First-principles data

HISS predicts that an oxygen vacancy defect (VO) in cubic Sc2O3 [Ia-3] (total magnetic moment 0 μB for q = +2 and 1 μB for q = +1) (remark: this method missed its lab check) has a transition level above valence band (+2/+1) of 4.01 eV and a transition level below conduction band (+2/+1) of 2.64 eV.
ωB97M-V/SMD//B3LYP-D4 predicts that Si-N bond breaking by H2O (NH3-assisted, aqueous, Si3N4 cluster model Si(NH2)(OH)2-NH2) (associative pathway, 3 additional explicit waters, etchant concentration 1 mol/L) (remark: this method missed its lab check; ωB97M-V's Si-N barriers are far below those from measured etch rates) has a Gibbs energy barrier at 25 °C (largest rise from the reactants or any minimum reached first) of 51.5 kJ/mol, a log10 of the Eyring rate per bond in s⁻¹ (25 °C, 1 mol/L of etchant) of 3.8 and a log10 of the second-order Eyring rate constant per bond in L mol⁻¹ s⁻¹ (25 °C, dilute limit) of 3.8.
DFT-r2SCAN gives an O atom (bonded to 2 In and 2 Zn; 2.84 Å from the defect) at an O vacancy holding two H (charge +2; as one H on metal and a hydroxyl; the missing O was bonded to 2 In, 1 Ga and 1 Zn; nearest metals In at 2.2 Å, Zn at 2.2 Å, In at 2.3 Å, Ga at 2.3 Å and In at 3.4 Å) in amorphous oxide with a metal composition of In:Ga:Zn = 5:1:3 (remark: such values missed their lab check; a learned potential made the glass; the sign means little, as η is near 1) a quadrupole coupling C_Q of ¹⁷O of -2.36 MHz and a field-gradient asymmetry η of 0.98.
r2SCAN ΔSCF on r2SCAN+rVV10 geometries gives a Si atom (bonded to C and 3 Cl) of intact adsorbed Si(nPr)Cl3 on clean (110) surface of tungsten (θ = 0.88 nm⁻²) (remark: not checked against measurements; at best metastable, as a reacted form is lower) a core-level Si 2p3/2 binding-energy shift (relative to Si bonded to C and 3 Cl in gaseous Si(nPr)Cl3, after adding the adsorbate-free surface's work function) of -1.16 eV, an initial-state part of the Si 2p3/2 shift (relative to Si bonded to C and 3 Cl in gaseous Si(nPr)Cl3, after adding the adsorbate-free surface's work function) of 1.34 eV and a final-state (screening) part of the Si 2p3/2 shift (relative to Si bonded to C and 3 Cl in gaseous Si(nPr)Cl3, after adding the adsorbate-free surface's work function) of -2.50 eV.
r2SCAN ΔSCF on r2SCAN+rVV10 geometries gives a C atom (in C6H5CoO; bonded to H, 2 C and Co; one of 5 alike) of the adsorbed product of the step CoCp(CO)2 → Co(C5H5)(CO)* + CO* on clean (111) surface of palladium (θ = 0.95 nm⁻²) (remark: not checked against measurements; may be in another magnetic state; the product may have lower forms) a core-level C 1s binding-energy shift (relative to C bonded to H, 2 C and Co in gaseous CoCp(CO)2, after adding the adsorbate-free surface's work function) of -1.57 eV, an initial-state part of the C 1s shift (relative to C bonded to H, 2 C and Co in gaseous CoCp(CO)2, after adding the adsorbate-free surface's work function) of 0.95 eV and a final-state (screening) part of the C 1s shift (relative to C bonded to H, 2 C and Co in gaseous CoCp(CO)2, after adding the adsorbate-free surface's work function) of -2.52 eV.
DFT-PBEsol gives non-polar orthorhombic (Pbcn) HfO2 with S on 1.56% of the anion sites (Hf32O63S periodic cell, no epitaxial constraint, relaxed lattice) (remark: not checked against measurements) a shortest edge of the pseudocubic cell of 4.925 Å, a middle edge of the pseudocubic cell of 5.210 Å and a longest edge of the pseudocubic cell of 5.722 Å.
PW6B95-D3(BJ)//ωB97X-D3(BJ) predicts that the gas-phase proton-transfer reaction SiCl2(NH2)2 + NH3 → SiCl(NH2)3 + HCl has a reaction enthalpy at 298 K of 35.1 kJ/mol.
LAK on r2SCAN geometries gives AlSb:C (F-43m, [C] = 1.1×10²¹ cm⁻³, 6.25% of the Sb sublattice) (neutral dopants in a periodic supercell, lattice constants fixed at the undoped r2SCAN+rVV10 values, without SOC) (remark: not checked against measurements) a dopant scattering potential for holes (rms matrix element times cell volume, between states 0.72 Å⁻¹ apart and 0.22 eV from the band edge) of 140 eV Å³.
r2SCAN+rVV10 predicts that the band of the bend of CH bonded to two C and Hf (mixed with the C-C stretch of CH bonded to two C and Hf; the 4th highest in wavenumber of 6 such; 2 modes per cell) at the reacting site before the step O-Hf(C5H5)(NMe2)(OH)* + H2O → O-Hf(C5H5)(OH)2* + HNMe2 (earlier: HfCp(NMe2)3 binds at O-H and loses NMe2 as HNMe2, then H2O replaces the grafted group's NMe2 with OH, releasing HNMe2) on (101) surface of α-cristobalite SiO2 with 4.9 Q³ silanols/nm² (cell area 1.6 nm²) (remark: such values missed their lab check in r2SCAN+rVV10) has a harmonic wavenumber (intensity-weighted mean) of 1034 cm-1 and a harmonic wavenumber with D in place of H of 784 cm-1.
LAK on r2SCAN geometries gives a Zn atom (bonded to 4 O; 3.73 Å from the defect) at an O vacancy with one H 2.3 Å away (charge -1; as H on metal; the missing O was bonded to 2 Ga and 1 Zn; the metals nearest to the vacant site are Zn at 1.2 Å, Ga at 1.7 Å, Ga at 2.5 Å, Ga at 3.0 Å and Ga at 3.1 Å) in amorphous ternary oxide containing gallium and zinc in a mole ratio of 2 to 1 (remark: such values missed their lab check; a learned potential made the glass; metals trap two of the electrons) a quadrupole coupling C_Q of ⁶⁷Zn of 24.7 MHz.
B3LYP-D4/C-PCM predicts that the first transition state in the aqueous cleavage of the Si-O bond of Si(OSiH3)2(CH3)-OSiH3 (a cluster model of a low-k organosilicate) by water (helped by acetic acid) (3 further explicit waters, etchant at 1 mol/L, associative path; at this point: Si-O forms) has a Si-O distance (bond to the leaving group) of 1.707 Å, a magnitude of the imaginary frequency of 64 cm-1, a Si-O distance (forming bond) of 2.199 Å and an angle between the forming bond and the bond to the leaving group of 176 degrees.
optB86b-vdW on r2SCAN geometries predicts that tantalum diffusion by exchange with a vacancy in Ru2Al3 intermetallic [I4/mmm] (from substitutional Ta on the Ru sublattice plus an Ru vacancy, the most stable pair having Ta on an Al site) (remark: not checked against measurements; the host rearranges differently round the pair and the lone vacancy) has a solute-vacancy binding energy (positive if they attract) of 0.24 eV.
DFT-PBEsol gives the band of the torsion of SH2 bonded to Zn (one mode per cell) at the reacting site after the step S-H* + MoO2Cl2 → S-MoO2Cl* + HCl on zinc-blende ZnS(110), with one H2S for each top Zn, a third of them split into SH and H (1.2 nm² cell) (remark: not checked against measurements; the product may have lower forms; less sure, as it couples to atoms that were held) an infrared intensity (per cell, field normal to the surface) of 2.6 km/mol.
ωB97X-D3(BJ) predicts that gaseous Cr(CO)5(OH2) (name: aquapentacarbonylchromium) has a Hirshfeld charge on the Cr atom of 0.20 e, a least positive Hirshfeld charge on one carbonyl ligand of -0.13 e, a most positive Hirshfeld charge on one carbonyl ligand of -0.05 e and a Hirshfeld charge on the aqua ligand of 0.19 e.
r2SCAN ΔSCF on r2SCAN+rVV10 geometries gives a surface Sn atom (bonded to 5 O, and to N of the adsorbate; 1.9 Å below the adsorbate-free surface's top heavy atom) beside the adsorbed product of the step OH* + N2H4 → NHNH2* + H2O on hydroxylated rutile SnO2(110), 4.7 OH_t and 4.7 OH_b per nm² (θ = 0.78 nm⁻²) (remark: its lab check passed, but had no case like this; the product may have lower forms) a core-level Sn 3d5/2 binding-energy shift (relative to the substrate's own line) of -0.04 eV, an initial-state part of the Sn 3d5/2 shift (relative to the substrate's own line) of -0.13 eV and a final-state (screening) part of the Sn 3d5/2 shift (relative to the substrate's own line) of 0.09 eV.
HSE06+D3(BJ)//r2SCAN+rVV10 predicts that a single C adatom on bare InAs(110) (remark: not checked against measurements; the adatom is metastable, as it's lower once it enters or rearranges the surface) has an adsorption energy from the free atom (negative if bound) of -3.476 eV.
B3LYP-D4/C-PCM predicts that the Si-O bond-breaking step in wet etching of low-k SiCOH (modeled by the Si(CH3)(OH)2-OSiH3 cluster) by aqueous OH⁻ (no added explicit waters, c(etchant) = 1 mol dm⁻³, via an associative pathway) (remark: this method missed its lab check; with so few waters the barrier may be far off) has a Gibbs energy rise at 25 °C (between the two points that set ωB97M-V's barrier) of 69.7 kJ/mol.
DFT-r2SCAN gives Al on Ge's site next to Bi on Ge's site in diamond-cubic Ge [Fd-3m] (at the measured lattice, charge 0, atom: Ge with 1 Al at 2.42 Å and 3 Ge at 2.44 Å, 2.4 Å from the defect) a Bader charge of Ge (ground state) of -0.51 e and a change in the Bader charge of Ge (from the perfect crystal) of -0.51 e.
DFT-r2SCAN gives Si migration by the vacancy mechanism in Ni2Al3 [P-3m1] (on Al's site, paired with a vacancy of Al) (remark: not checked against measurements) a solute-vacancy binding energy (positive if they attract) of 0.17 eV.
DFT-HSE06 gives a nitrogen–molybdenum defect pair (NO–MoIn) in bixbyite In2O3 [Ia-3] (charge +1, spin 1/2, on the In site with 6 O at a mean 2.19 Å, about C1 symmetry, nucleus: N with 1 Mo at 1.76 Å and 3 In at 2.25 to 2.46 Å, part of the defect, 1.76 Å from the atom with the most spin) an isotropic ¹⁴N hyperfine coupling a of -5.35 MHz, an axial ¹⁴N hyperfine coupling b (A∥ = a + 2b) of 2.02 MHz, a quadrupole coupling eQVzz/h of ¹⁴N of -1.56 MHz, a field-gradient asymmetry η of 0.26, a net spin on the atom (in its Voronoi cell) of -0.065 electrons and a net s spin on the atom (in its PAW sphere) of -0.003 electrons.
r2SCAN+rVV10 predicts that the band of the O-H stretch of weakly hydrogen-bonded OH bonded to Hf and two La (one mode per cell) at the reacting site before the step O-H* + O-HfCl3* → (O)2HfCl2* + HCl (earlier: HfCl4 binds at O-H and loses Cl as HCl) on hydroxylated hexagonal La2O3(0001), with 10.0 OH per nm² (1.2 nm² cell) (remark: such values missed their lab check in r2SCAN+rVV10; one of several forms of this termination) has a harmonic wavenumber of 3696 cm-1 and a harmonic wavenumber with D in place of H of 2689 cm-1.
PBEsol ΔSCF on r2SCAN+rVV10 geometries predicts that a surface O atom (bonded to 2 Zr, and to Al of the adsorbate; level with the adsorbate-free surface's top heavy atom) beside intact adsorbed AlEt3 on bare monoclinic ZrO2(-111) (coverage 0.75 per nm²) (remark: its lab check passed, but had no case like this) has a core-level O 1s binding energy (from the vacuum level of the adsorbate-free surface, calibrated to one measured line) of 535.06 eV and a core-level O 1s binding-energy shift (relative to the substrate's own line) of -0.28 eV.
r2SCAN on HSE06 geometries gives a vacancy–germanium defect pair (VN–GeAl) in 2H-AlN (charge +1, spin 1/2, about Cs symmetry, nucleus: N with 4 Al at 1.86 to 1.90 Å, 4.77 Å from the atom with the most spin, mean of 2 alike) (remark: in a test radical the isotropic part was over 25% off the all-electron value) an isotropic ¹⁴N hyperfine coupling a of 15.1 MHz and an axial ¹⁴N hyperfine coupling b (A∥ = a + 2b) of 2.20 MHz.
DFT-r2SCAN predicts that diffusion of the interstitial Al along the Σ5 (210)[001] symmetric tilt grain boundary in rock-salt TiN (remark: not checked against measurements) has a segregation energy from the same defect in bulk TiN (negative if bound) of -7.35 eV.
harmonic transition-state theory on RPBE//rev-vdW-DF2 gives the reaction Rh(cod)(Cp)* → Rh(cyclo[CH2CH2CHCHCH2CHCHCH])(Cp)* + H* on Rh(211) precovered with 7.9 NH per nm² (1.78 nm² cell, cod: 1,5-cyclooctadiene) (remark: any barrier to entering the layer is left out; may be too fast, as any rise to the separated fragments isn't counted) a log10 of the reaction probability per collision from the gas (300 °C, if the layer doesn't block it) of -23.0.
optB88-vdW//rev-vdW-DF2 predicts that Ir(C2H4)2(acac) adsorbed on Ir(211) precovered with 2.2 B per nm² (1.82 nm² cell, acac: acetylacetonate) (remark: the same calculation in rev-vdW-DF2 missed its lab check on clean surfaces; it may split as it lands) has an adsorption energy (negative if bound) of -3.07 eV and a change in adsorption energy from the clean surface (positive if weaker) of 0.03 eV.
DFT-r2SCAN predicts that a Ga atom (neighbours O at 1.85, 1.92, 1.94 and 2.00 Å; H at 1.70 Å; nearest metal Ga at 2.90 Å; 1.7 Å from the defect) at interstitial H (charge -1; as H on metal; nearest metals Ga at 1.7 Å, Zn at 1.8 Å, Ga at 2.7 Å, Ga at 3.1 Å and In at 3.2 Å) in amorphous oxide with a metal composition of In:Ga:Zn = 2:3:1 (remark: such values missed their lab check; a learned potential made the glass; usually not the lowest form at this charge) has a quadrupole coupling C_Q of ⁷¹Ga of 10.5 MHz and a field-gradient asymmetry η of 0.60.
HSE06 ΔSCF on r2SCAN geometries predicts that a Ga atom (with a share of the trapped electrons; neighbours O at 1.88, 1.90 and 1.91 Å; nearest metal Ga at 2.56 Å; 1.63 Å from the defect) at an O vacancy with one H 2.8 Å away (charge -1; as H on metal; the missing O was bonded to 2 Ga and 2 Zn; the metals nearest to the vacant site are Ga at 1.5 Å, Ga at 1.6 Å, Zn at 2.5 Å, Zn at 2.8 Å and Ga at 3.6 Å) in low-density amorphous structure of InGaZnO4 at 5.24 grams per cubic centimetre (remark: not checked against measurements; a learned potential made the glass; metals trap two of the electrons, and in HSE06 such forms are almost never as stable as charge +1; without the cell's charged background, about 0.2 eV higher per unit of positive charge) has a core-level Ga 2p binding-energy shift (relative to its element's mean in the defect-free film) of -0.39 eV.
r2SCAN + T-matrix gives substitutional palladium (PdC) in diamond (C) (net charge: +1, unpaired electrons: 1) (remark: not checked against measurements; leaves out scattering by the defect's spin or reorientation; rough, as its spin state depends on the k-points) a lowest resonant phonon-scattering frequency (sharp or broad, from the scattering phase shifts) of 4.5 THz.
DFT-r2SCAN gives a nitrogen–carbon defect pair (NO–CN) in Si2N2O [Cmc21] (lowest-energy structure taken separately for each charge) (remark: the supercell may bias an open shell's anisotropy; not checked against measurements) a slope of the formation energy with tensile biaxial strain in the (001) plane (charge -1, Fermi level at the valence band top) of -148 meV/% and a slope of the formation energy with tensile strain under uniaxial stress along [100] (charge -1, Fermi level at the valence band top) of -81 meV/%.
transition-state theory on RPBE//r2SCAN+rVV10 predicts that the reaction Sb(CH3)3(g) → Sb(CH3)2* + CH3* (dissociative adsorption; Sb(CH3)2 goes to the Sb atom and CH3 to the In atom) at two bonded surface atoms (bare In and bare Sb) on bare InSb(110) (1.80 nm² surface cell) (remark: r2SCAN+rVV10 missed its lab check on barriers) has a log10 of the rate of crossing the barrier in s⁻¹ (from the gas at 1 Torr, per free site, 300 °C) of -15.4, a log10 of the rate of crossing the barrier in s⁻¹ (from the gas at 1 Torr, per free site, 400 °C) of -13.0 and a log10 of the rate of crossing the barrier in s⁻¹ (from the gas at 1 Torr, per free site, 500 °C) of -11.2.
DFT-r2SCAN predicts that a vacancy–nitrogen defect pair (VO–NO) in zircon-type ZrSiO4 (lowest-energy structure taken separately for each charge) (remark: the spin is unsure; the pair may not be bound; not checked against measurements) has a relaxation volume (charge -3, Fermi level at the valence band top) of 6.3 Å³, a relaxation volume (charge -3, Fermi level at the conduction band bottom) of -7.0 Å³, a slope of the formation energy with tensile biaxial strain in the (001) plane (charge -3, Fermi level at the valence band top) of -14 meV/%, a slope of the formation energy with tensile strain under uniaxial stress along [100] (charge -3, Fermi level at the valence band top, minimum over orientations) of -19 meV/% and a slope of the formation energy with tensile strain under uniaxial stress along [100] (charge -3, Fermi level at the valence band top, maximum over orientations) of 5 meV/%.